Q: What does WC give for CoOPdS [No. 160]?
A: The average electron speed at the Fermi level is 2.898 10⁵ m/s.